Computed values

HSE06 predicts that a substitutional S impurity paired with a substitutional Ge impurity (S_Si–Ge_Si) in Si (silicon) (net magnetization 1 μB (q = +1), 0 μB (q = 0)) (remark: other motions may carry the capture; such barriers missed their lab check, and real ones can be far lower) has a Marcus barrier for electron capture in charge state +1 of 0.14 eV. HSE06 on r2SCAN geometries predicts that Ge_As substitutional defect at a 30° Shockley partial with B core in BAs (boron arsenide) [F-43m, no. 216] (Burgers vector 1/6⟨112⟩, line along ⟨110⟩, glide plane (111), core structure: glide set, with its core atoms paired along the line, one defect per 13.5 Å of line) (remark: the same calculation in r2SCAN missed its lab check in Si; only the best place tried, as it's hardly bound or is repelled; includes the potential of a charged line, which depends on the cell) has a defect–dislocation binding energy for q = -1, positive for attraction of -0.04 eV. LAK ΔSCF on r2SCAN geometries gives a Zn atom (neighbours O at 1.95, 1.96, 1.97 and 2.00 Å; nearest metal In at 3.02 Å; 2.5 Å from the defect) at interstitial H (charge +1; as a hydroxyl; nearest metals Zn at 2.5 Å, In at 2.6 Å, In at 2.6 Å, In at 3.3 Å and Zn at 3.4 Å) in amorphous In-Ga-Zn-O (In:Ga:Zn = 4:1:1) (remark: not checked against measurements; a learned potential made the glass; without the cell's charged background, about 0.2 eV higher per unit of positive charge) a ΔEB(Zn 2p) with respect to the pristine-film Zn average of -0.28 eV. harmonic transition-state theory on optB88-vdW//rev-vdW-DF2 predicts that AlH₃(N(CH₃)₃)* → AlH₃* + N(CH₃)₃* on Mo(110) precovered with 10.7 O per nm² (slab cell with a surface area of 1.12 nm²) (remark: the same calculation in rev-vdW-DF2 missed its lab check on clean surfaces' barriers; the layer rearranges into a higher form than its reference, and a lower one may exist; an adsorbed state may be short-lived; it may split as it lands; the layer has a lower arrangement that the search missed; only an estimate, as no saddle converged; may be too fast, as any rise to the separated fragments isn't counted; further bonds break past the saddle) has a log10(kf/s⁻¹) at 200 °C of 2.7, a log10(kf/s⁻¹) at 300 °C of 4.7 and a log10(kf/s⁻¹) at 400 °C of 6.2. r2SCAN ΔSCF on r2SCAN+rVV10 geometries gives a C atom (in C2H5Zn; bonded to 2 H, C and Zn) of the adsorbed product of the step N-H* + ZnEt2 → N-ZnEt* + C2H6 on TiN(111) with a complete NH monolayer at the would-be N positions (1.08 nm⁻² coverage) (remark: its lab check passed, but had no case like this; an idealized termination; the product may have lower forms; the hole is probably overscreened in this small cell) a C 1s binding energy (referenced to the Fermi level, calibrated to one measured line) of 284.73 eV. HSE06 on r2SCAN geometries gives an O atom (neighbours Ga at 1.80 Å (which has 4 O), Zn at 1.90 Å (4 O), Zn at 1.97 Å (5 O); 3.32 Å from the defect) at an O vacancy holding one H (charge +1; as H on metal; the missing O was bonded to 1 Ga and 3 Zn; nearest metals Zn at 1.6 Å, Ga at 2.3 Å, Zn at 2.5 Å, Ga at 3.0 Å and Zn at 3.2 Å) in amorphous In-Ga-Zn-O (In:Ga:Zn = 1:3:6) (remark: such values missed their lab check; a learned potential made the glass) a ¹⁷O quadrupolar coupling constant C_Q of 5.74 MHz and an asymmetry ηQ of the quadrupole coupling tensor of 0.16. r²SCAN gives a Zn atom (bonded to 4 O; 3.55 Å from the defect) at an O vacancy holding one H (charge +1; as H on metal; the missing O was bonded to 2 In and 2 Zn; nearest metals Zn at 2.2 Å, Zn at 2.3 Å, In at 2.3 Å, In at 2.6 Å and In at 3.0 Å) in amorphous indium zinc oxide with an atomic In:Zn ratio of 2:1 (remark: such values missed their lab check; a learned potential made the glass) a ⁶⁷Zn quadrupole coupling constant (C_Q) of 8.0 MHz and an asymmetry ηQ of the quadrupole coupling tensor of 0.63. HSE06 predicts that interstitial H paired with Ca at the Ga position (Hᵢ–Ca_Ga) in monoclinic gallium oxide (charge +1, spin 1/2, on the Ga site with 6 O at a mean 2.00 Å, about C1 symmetry, nucleus: Ga with 4 O at 1.80 to 1.90 Å, 1.9 Å from the atom with the most spin) (remark: the isotropic part lacks core polarization) has an isotropic hyperfine parameter a(⁶⁹Ga) of -72.3 MHz and a b(⁶⁹Ga) (axial hf term, A∥ = a + 2b) of 1.93 MHz. G0W0@ωB97X-D3(BJ)//ωB97X-D3(BJ) predicts that gaseous GeCl3(hfac) (name: trichloro(hexafluoroacetylacetonato)germane) has a negative of the energy of occupied level 13 relative to vacuum, counted from the highest, degenerate levels grouped of 15.8 eV, a negative of the energy of occupied level 14 relative to vacuum, counted from the highest, degenerate levels grouped of 16.0 eV, a negative of the energy of occupied level 15 relative to vacuum, counted from the highest, degenerate levels grouped of 16.3 eV, a negative of the energy of occupied level 16 relative to vacuum, counted from the highest, degenerate levels grouped of 16.4 eV, a negative of the energy of occupied level 17 relative to vacuum, counted from the highest, degenerate levels grouped of 16.7 eV and a negative of the energy of occupied level 18 relative to vacuum, counted from the highest, degenerate levels grouped of 17.3 eV. harmonic transition-state theory on rev-vdW-DF2 predicts that the elementary step TiCl₂* + H* → TiCl* + HCl* on Si/Ti-terminated Ti₅Si₃(0001) (remark: this method missed its lab check on barriers; the program warned about an electronic state; the path's real top is probably higher; probably too high; only an estimate, as no saddle converged) has a log10(kf/s⁻¹) at 200 °C, per site at unit coverages of -23.9, a log10(kf/s⁻¹) at 300 °C, per site at unit coverages of -17.0, a log10(kf/s⁻¹) at 400 °C, per site at unit coverages of -12.1 and a log10 of the backward rate constant in site⁻¹ s⁻¹ at 300 °C and unit coverages of 9.7. HSE06 on r2SCAN+rVV10 geometries gives rock salt Al0.75Sc0.25N with Hf on 4.17% of the cation sites and C on 4.17% of the anion sites (stress-free, one quasi-random Al34Sc12Hf2C2N46 cell) (remark: not checked against measurements) a VBM relative to wurtzite, aligned at the anions of 0.62 eV and a conduction band edge position relative to the wurtzite conduction band edge, aligned at the anions of -0.83 eV. r²SCAN gives Si at the In position paired with Cd at the In position (Si_In–Cd_In) in InP (indium phosphide) (charge 0, Cs symmetry, local vibrational mode: the 7th highest of 8 found about its light atoms, in a phonon gap) (remark: further local modes may be missing) a displacement angle θ relative to ⟨110⟩ (defect Si) of 7 degrees. RPBE on rescaled r2SCAN geometries predicts that a single F atom inserted into amorphous Ru₇₀Ta₃₀ (averaged over supercells, no ZPE correction) (remark: not checked against measurements; the glass itself settled at a site, which makes this unsure; a most stable site has a host atom moved to another place, and a lower one may have been missed; an unconverged hop may be higher; for H in metallic glasses such barriers are mostly above the measured ones; a learned potential made the glass) has a diffusivity activation energy (Ea) of 1.85 eV. r²SCAN gives Ti at the Hf position paired with N at the O position (Ti_Hf–N_O) in ferroelectric orthorhombic hafnium oxide (charge +1, at a 3-fold site of O, C1 symmetry, local vibrational mode: the only one, mainly a stretch of O-N) (remark: its lab check passed, but had no case like this; may lie within the host's longitudinal optical band) a wave number within the harmonic approximation of 821 cm⁻¹, a harmonic vibrational frequency with the defect's ¹⁴N replaced by ¹⁵N of 808 cm⁻¹ and an ω_harm (¹⁶O→¹⁸O, one O at 1.51 Å from defect N) of 806 cm⁻¹. PBEsol predicts that the band of the bend of CH bonded to two C and Cu (mixed with the C-C stretch of CH bonded to two C and Cu; the 4th highest in wavenumber of 8 such; 2 modes per cell) at the reacting site after the step RuCp2 → Ru(C5H5)* + C5H5* on pristine Cu(111) (0.9 nm² per periodic cell) (remark: such values missed their lab check in r2SCAN+rVV10; the product may have lower forms) has a harmonic vibrational frequency (intensity-weighted average) of 963 cm⁻¹. LAK on r2SCAN geometries gives an H atom (neighbours In at 1.83 Å (which has 4 O); nearest O at 2.63 and 2.74 Å) at an O vacancy with one H 2.5 Å away (charge -1; as H on metal; the missing O was bonded to 3 In and 1 Zn; the metals nearest to the vacant site are In at 1.6 Å, In at 1.8 Å, Zn at 2.7 Å, In at 2.7 Å and In at 3.3 Å) in amorphous In-Ga-Zn-O (In:Ga:Zn = 5:1:3) (remark: such values missed their lab check, which had only other elements; a learned potential made the glass; metals trap two of the electrons, and in HSE06 such forms are almost never as stable as charge +1) a ²H NMR quadrupolar coupling parameter C_Q of 0.042 MHz and an asymmetry ηQ of the quadrupole coupling tensor of 0.21.